formula  symmetry  case  theory  remark  result
YCu2ScO2Se2  P4mm  -  r²SCAN+SOC  The undoped crystal's own electrons and holes change the coefficient by 10 μV/K or more up to 10¹⁸ per cm³ at 900 K, and the second set's often at heavier doping and lower temperature too. Those values hang on the gap, and on giving electrons and holes the same relaxation time. r2SCAN usually makes a gap too narrow. HSE06 gives these bands a gap of 2.10 eV  carrier concentration n = p in the undoped material at 600 K 5.2e+14 cm^-3; carrier concentration n = p in the undoped material at 900 K 7.9e+16 cm^-3
β-Li2SO4  P21/c  -  r2SCAN  -  εs 4.4
rhombohedral ordered Ga₀.₅Al₀.₅F₃  No. 148  temperature: 600 K  r2SCAN  -  phonon frequency below which 50% of the heat is carried 98 cm^-1; phonon frequency below which 90% of the heat is carried 311 cm^-1
Rb2Te  P63/mmc  -  r²SCAN+rVV10  without LO-TO splitting  highest phonon wavenumber at q = 0 (without LO–TO splitting) 112 cm^-1
rhombohedral Sr₃ZnPdO₆  No. 167  -  r2SCAN  -  energy above the convex hull 0.0 meV atom⁻¹; atomization energy per atom 4.75 eV per atom; crystal density 5.95 g/cm^3
monoclinic AgMgP₂O₇  No. 5  -  r²SCAN and HSE06  signs depend on the cell's orientation  piezoelectric polarisation per unit strain, e14 -0.62 C m⁻²; piezoelectric polarisation per unit strain, e16 -0.04 C m⁻²; piezoelectric polarisation per unit strain, e21 -0.09 C m⁻²; piezoelectric polarisation per unit strain, e22 -0.01 C m⁻²; piezoelectric polarisation per unit strain, e23 0.15 C m⁻²; piezoelectric polarisation per unit strain, e25 0.12 C m⁻²
monoclinic InSbS  No. 12  -  r²SCAN+SOC  The undoped crystal's own electrons and holes change the coefficient by 10 μV/K or more up to 10¹⁸ per cm³ at 900 K, and the second set's often at heavier doping and lower temperature too. Those values hang on the gap, and on giving electrons and holes the same relaxation time. r2SCAN usually makes a gap too narrow. HSE06 gives these bands a gap of 1.34 eV  undoped electrical conductivity over relaxation time at 600 K 0.00011 ×10¹⁸ per Ω m s; undoped electrical conductivity over relaxation time at 900 K 0.0073 ×10¹⁸ per Ω m s
triclinic C₂H₄CuN₈O₂  No. 2  -  r²SCAN+rVV10  without LO-TO splitting  highest phonon wavenumber at q = 0 (without LO–TO splitting) 3326 cm^-1
tetragonal Mn₂ZrS₄  No. 91  -  r2SCAN  -  gravimetric heat capacity at constant volume (298 K) 0.486 kJ/(kg K)
Al7BN8  Cm  at 300 K  r2SCAN  -  phonon frequency below which 50% of the heat is carried 140 cm^-1; phonon frequency below which 90% of the heat is carried 323 cm^-1
tetragonal ZrVGe  No. 139  -  r2SCAN  -  u_rms,∥c(Zr, 298 K) 0.061 Å; u_rms,⊥c(Zr, 298 K) 0.062 Å; u_rms,∥c(V, 298 K) 0.058 Å; u_rms,⊥c(V, 298 K) 0.076 Å; u_rms,∥c(Ge, 298 K) 0.064 Å; u_rms,⊥c(Ge, 298 K) 0.064 Å
orthorhombic C₁₂H₁₂DyNaO₁₂  No. 20  -  r²SCAN and r²SCAN+rVV10  -  high-frequency relative permittivity 2.61; refractive index 1.61; birefringence 0.192; sub-gap reflectivity R 0.055; electronic part of the polarisability (αel) 31.6 Å³ per formula unit